Simulation summary

Within rev-vdW-DF2, CH3CHI on Ir(111) with 11.6 preadsorbed F atoms per nm² (1.03 nm² cell) is found to have a shortest C–Ir bond length between adsorbate and surface of 2.09 Å, a shortest I–Ir bond length between adsorbate and surface of 2.66 Å, a maximum C-H bond length within the adsorbate of 1.15 Å, a C-C bond length of the adsorbed species of 1.51 Å and a C–I bond length in the adsorbate of 2.21 Å. The reaction GaCl3(g) → GaCl2* + Cl* (dissociative adsorption; GaCl2 goes to the Sb atom and Cl to the Al atom) at two bonded surface atoms (bare Al and bare Sb) on clean (110) surface of AlSb (1.61 nm² cell) was studied in rev-vdW-DF2//r2SCAN+rVV10 (remark: not checked against measurements; other bonds change too), where its E(product) − E(separated reactants) equals -2.06 eV. The adsorbed product of the step ZrCl4 → ZrCl3* + Cl* on bare, unpassivated (-111) surface of the monoclinic polymorph of HfO2 (coverage 0.76 per nm²) was studied in r2SCAN on r2SCAN+rVV10 geometries (remark: the product may have lower forms), where its ΔE_vac relative to the adsorbate-free surface equals 0.67 eV. Within r2SCAN+rVV10, rutile TiO2 with 2 Zn for Ti and 4 Sb for Ti in 12 formula units (lowest arrangement found, stress-free, space group Cmmm) (remark: not checked against measurements) is found to have a fraction of O character at the top of the valence band of 0.99, a Ti-projected weight of the conduction band edge of 0.66, an O-projected weight of the conduction band edge of 0.16 and a Sb-projected weight of the conduction band edge of 0.16. An In atom (bonded to 6 O at 2.09 to 2.24 Å) in amorphous multicomponent oxide with In, Ga and Zn cations in a mole ratio of 4:1:1 (defect-free, quenched sample 6) was studied in r2SCAN with semicore states (remark: such values missed their lab check, which had only other elements; a learned potential made the glass), where its ¹¹⁵In quadrupolar coupling constant C_Q equals 73 MHz. An O atom (bonded to 2 Ga and 2 Zn; 3.02 Å from the defect) at an O vacancy (charge +2; the missing O was bonded to 2 Ga and 1 Zn; nearest metals Ga at 2.0 Å, Ga at 2.3 Å, Zn at 2.5 Å, Ga at 3.1 Å and Ga at 3.4 Å) in amorphous GaZnO_x (Ga/Zn = 2/1) was studied in HSE06 on r2SCAN geometries (remark: such values missed their lab check; a learned potential made the glass; includes a lasting rearrangement of the glass), where its ¹⁷O QCC (C_Q) equals -4.13 MHz. Within DFT-HSE06, the point defect Cl_{O} in alpha-aluminium oxide (net spin 1 μB at charge 0 and 0 μB at charge -1) (remark: one charge is never the lowest (negative U); such energies were too low in their lab check) is found to have a vertical defect-to-conduction-band transition energy, initial charge -1 of 2.73 eV and an Eem for hole capture at q = -1 (vertical, if radiative) of 5.38 eV. a (110) SrZrO3/BaZrO3 perovskite SL (1 and 1 cation planes in turn, stress-free, space group P42/nmc, pseudocubic axes a ≤ b) was studied in DFT-PBEsol (remark: not checked against measurements; functionals disagree on whether it's polar; its symmetry isn't settled), where its polarization P from ionic displacements and formal charges equals 0.0 μC/cm2. The reaction Zn-O-H* + ZrCl4 → Zn-O-ZrCl3* + HCl (next cycle's ligand exchange; following O-H* + ZnMe2 → O-ZnMe* + CH4 and then O-ZnMe* + H2O → O-Zn(OH)* + CH4; the grafted Zn is bonded to one O and one OH of the surface) on α-cristobalite SiO2(101) with 4.9 single silanols per nm² (1.63 nm² cell) was studied in r2SCAN+rVV10, where its ΔE_ZPE for the forward barrier from the adsorbed state equals -0.13 eV, its zero-point energy correction to the transition-state energy relative to the separated reactants equals -0.11 eV, its ZPE correction to E_ads (before reaction) equals 0.02 eV and its vibrational zero-point energy of the separated products relative to the separated reactants equals -0.12 eV. Within PBEsol (partly with r2SCAN force constants) + T-matrix and Boltzmann transport, the point defect Fe_{i} in monoclinic zirconium oxide (space group P2_1/c) (charge +3, 3 unpaired electrons, no free-carrier scattering, 1e20 defects/cm³, axes a < b < c) (remark: the same calculation in r2SCAN missed its lab check on dopants that give free carriers; the defect's scattering is probably a little low; leaves out scattering by the defect's spin or reorientation; the host's anharmonic force constants fit less well than usual) is found to have an a-axis phonon thermal conductivity at 300 K of 8.56 W/mK, a b-axis lattice thermal conductivity κ_lat at 300 K of 9.96 W/mK and a lattice thermal conductivity perpendicular to the ab plane at 300 K of 7.62 W/mK. Within rev-vdW-DF2 on r2SCAN+rVV10 geometries, one CO molecule on suspended graphene containing a single-ring six-atom hole (in its physisorption well) (remark: the molecule can also react with the sheet) is found to have a largest antiparallel local magnetic moment (magnitude, within the PAW sphere) of 0.52 Bohr magnetons and a magnitude of the largest atomic moment in its PAW sphere of 0.52 Bohr magnetons. An In atom (bonded to 5 O; 3.92 Å from the defect) at an O vacancy holding one H (charge -1; as H on metal; the missing O was bonded to 1 In and 2 Ga; nearest metals Ga at 1.7 Å, Ga at 1.8 Å, In at 2.4 Å, Zn at 2.8 Å and Zn at 3.2 Å) in InGaZnO4 in the amorphous phase was studied in LAK on r2SCAN geometries (remark: such values missed their lab check, which had only other elements; a learned potential made the glass; metals trap two of the electrons, and in HSE06 such forms are almost never as stable as charge +1), where its ¹¹⁵In quadrupolar coupling constant C_Q equals 270 MHz. Na interstitial at the 90° Shockley partial dislocation in Si (elemental silicon) (space group Fd-3m) (Burgers vector 1/6⟨112⟩, line along ⟨110⟩, glide plane (111), core structure: glide set, with the double-period reconstruction, one defect per 15.4 Å of line) was studied in DFT-r2SCAN, where its shortest interatomic distance from Na in the bulk crystal (charge state +1) equals 2.51 Å and its Löwdin partial charge of Na in the bulk for the +1 charge state equals 0.76 e. Within DD-r2SCAN, H_{i}–Fe_{Ga} in hexagonal gallium(III) nitride (net spin 5 μB at charge +1 and 4 μB at charge 0, in a metastable form at charge +1) (remark: one vibration describes it poorly; such values missed their lab check) is found to have a Huang–Rhys factor S for relaxation in charge state +1 from the geometry of charge state 0 of 12, a ħΩ (charge +1, +1/0 configuration coordinate) of 54 meV, a Huang–Rhys factor S for relaxation in charge state 0 from the geometry of charge state +1 of 23, a ħΩ (charge 0, +1/0 configuration coordinate) of 56 meV and an emission FWHM at 0 K for hole capture in charge state 0 of 0.28 eV. A Zn atom (bonded to 5 O; to 4 O without the defect; 3.68 Å from the defect) at an O vacancy holding one H (charge -1; as H on metal; the missing O was bonded to 1 Ga and 2 Zn; nearest metals Ga at 1.8 Å, Zn at 1.9 Å, Zn at 2.5 Å, Ga at 2.9 Å and Zn at 3.4 Å) in amorphous multicomponent oxide with In, Ga and Zn cations in a mole ratio of 1:3:6 was studied in DFT-r2SCAN (remark: not checked against measurements; a learned potential made the glass; it may ionize in a larger cell; metals trap two of the electrons, and in HSE06 such forms are almost never as stable as charge +1; without the cell's charged background, about 0.2 eV higher per unit of positive charge; with the core hole its sign may differ), where its ΔEB(Zn 1s, initial state) with respect to the pristine-film Zn average equals -0.16 eV and its initial-state Zn 1s core-level binding energy shift relative to the same atom in the defect-free structure equals -0.50 eV. Within HSE06-D3(BJ)//r2SCAN+rVV10 with a ωB97M-V cluster correction, the reaction O-H* + ZnEt2 → O-ZnEt* + C2H6 (first ligand exchange) on 4H-SiC(0001) fully terminated by OH on the top-layer Si atoms, one per atom (0.98 nm² cell) (remark: not checked against measurements; on the hexagonally stacked one of this polytype's two terraces) is found to have an adsorption energy prior to reaction (negative values indicate binding) of -0.54 eV, a final-state energy with the by-product desorbed, referenced to the isolated reactants of -1.83 eV, a ΔE (separated reactants → adsorbed products, before desorption) of -2.09 eV and an E_des of the gas-phase product of 0.26 eV.